DFT results

r²SCAN+rVV10 with HSE06 band edges predicts that PtF<sub>4</sub> (010) (Fdd2)/CaGe<sub>2</sub>O<sub>5</sub> (010) (P-1) has a valence band offset E<sub>v</sub>(PtF<sub>4</sub>) − E<sub>v</sub>(CaGe<sub>2</sub>O<sub>5</sub>) of -0.33 eV and a conduction band offset E<sub>c</sub>(PtF<sub>4</sub>) − E<sub>c</sub>(CaGe<sub>2</sub>O<sub>5</sub>) of -1.70 eV.